{"formula": "SrSc₄Au₅", "sg": "P4/mmm", "xc": "r2SCAN", "PDOS(E_F) of strontium 4d orbitals per eV per atom of Sr": 0.56, "PDOS(E_F) of scandium 3d orbitals per eV per atom of Sc": 0.76, "PDOS(E_F) of gold 5d orbitals per eV per atom of Au": 0.078}
{"formula": "GeTeCl", "sg": "P1̄", "xc": "r2SCAN+rVV10", "effective mass of electrons [m₀]": 0.19}
{"formula": "Hf₃Ru₄P₄", "sg": "Immm", "xc": "r2SCAN", "calculated E_g [eV]": 0.00}
{"formula": "Zr₃CoB₇", "sg": "Cmcm", "xc": "r2SCAN", "bare Drude plasma energy [eV]": 3.15, "lowest bare plasma energy over all polarisations [eV]": 2.85, "lowest plasmon energy [eV]": 21.07, "solar absorptivity of the opaque material [%]": 47, "light transmittance τ_v of a 10 nm layer [%]": 26, "width of the hyperbolic frequency range [eV]": 0.00}
{"formula": "YAu₂In₂", "sg": "Pmmn", "xc": "r2SCAN", "yttrium 4d occupation number per atom": 2.1, "occupied Y 4d band center relative to the Fermi level [eV]": -2.93, "gold 5d occupation number per atom": 9.6, "occupied Au 5d band center relative to the Fermi level [eV]": -5.21, "indium 5s occupation number per atom": 1.2, "occupied In 5s band center relative to the Fermi level [eV]": -5.80}
{"formula": "CaLa2Te3", "sg": "Immm", "xc": "r2SCAN+rVV10", "electric field gradient V_zz at Ca [×10²¹ V/m²]": 0.46, "Ca-site field-gradient asymmetry parameter": 0.30, "Ca quadrupolar coupling magnitude [MHz]": 0.456, "highest-frequency Ca NQR line [MHz]": 0.097, "electric field gradient V_zz at La [×10²¹ V/m²]": 0.68, "La-site field-gradient asymmetry parameter": 0.70}
{"formula": "BaNp6F25", "sg": "R-3m", "xc": "r2SCAN+U", "absolute local spin moment on Np including SOC [Bohr magnetons]": 2.64, "spin contribution to the total magnetic moment with SOC [μB per formula unit]": 18.17}
{"formula": "Tl2AgF6", "sg": "P42/mnm", "xc": "r2SCAN", "Fermi-level DOS including spin-orbit effects [per eV per atom]": 0.14}
{"formula": "YScO₂Te", "sg": "P2₁/m", "xc": "r2SCAN", "volume [Å³ per atom]": 18.7}
{"formula": "CaYCuTe₃", "sg": "Cmcm", "xc": "r2SCAN+rVV10", "Bader volume averaged over Ca sites [Å3]": 15.2, "Bader volume averaged over Y sites [Å3]": 15.9, "Bader volume averaged over Cu sites [Å3]": 16.1, "Bader volume averaged over Te sites [Å3]": 40.4}
{"formula": "YTiCo", "sg": "P4/nmm", "xc": "r2SCAN", "net magnetic moment μ [μ_B/atom]": 0.00}
{"formula": "PbHf₃O₈", "sg": "P2", "xc": "r2SCAN shifted to the HSE06 gap", "index of refraction for b-polarized light (589 nm)": 2.12, "RI at 589 nm (along a)": 2.16, "n_c(589 nm)": 2.19}
{"formula": "V2H", "sg": "I41/amd", "xc": "r2SCAN", "worst-axis ρ_0λ [×10⁻¹⁶ Ω m²]": 10.1}
{"formula": "BaPtAs₂", "sg": "Cm", "xc": "r2SCAN+rVV10", "real permittivity ε′ at 633 nm": 7.3, "ε″(633 nm)": 16}
{"formula": "K₃NpS₄", "sg": "P2/c", "xc": "r2SCAN+rVV10 shifted to the HSE06 gap", "refractive index at 589 nm at 3° to the c axis": 1.42, "refractive index (589 nm, nearly ⊥ bc plane)": 2.65, "index of refraction for b-polarized light (589 nm)": 3.07}
{"formula": "TaNi15Sb4", "sg": "P4/mmm", "xc": "r2SCAN", "spin contribution to the total magnetic moment with SOC [μB per formula unit]": 1.76}